First-principles data

inverse Heusler Mn2RuSn; SCAN; net moment 2.00 μB/atom
orthorhombic IrMnMoNi [Pmmm]; DFT-LDA; net moment 0.36 μB/atom
VAuGa [P-62m]; HSE06 hybrid DFT (remark: not the ground state); net moment 0.88 μB/atom
FeRuIr6 [Cmmm]; DFT (PBEsol) (remark: not the ground state); net moment 0.30 μB/atom
orthorhombic Co2Ni2PdPt [Imm2]; r2SCAN meta-GGA; net moment 0.99 μB/atom
CoAg5 [Cmmm]; vdW-DF2 (remark: not the ground state); net moment 0.29 μB/atom
tetragonal CaO4Os [I41/a]; r2SCAN meta-GGA; net moment 0.00 μB/atom
rhombohedral EuHO [R-3m], -1.5% biaxial strain in the (0001) plane; PBEsol+SOC; net moment 1.99 μB/atom
tetragonal AlCoGe [P4/nmm], +2% biaxial strain in the (110) plane, other dimensions held; r²SCAN+rVV10; net moment 0.20 μB/atom
Rb2MnI4 [I4/mmm], -2.25% biaxial strain in the (001) plane, other dimensions held; r²SCAN+rVV10; net moment 0.00 μB/atom
tetragonal Ag4EuMg2Sr5 [I4/mmm]; HSE06 hybrid DFT; net moment 0.64 μB/atom
tetragonal AsBaMn [P4/nmm]; HSEsol (remark: doubtful: it relaxed to a cell whose proportions differ from the given one's by over 8%); net moment 1.34 μB/atom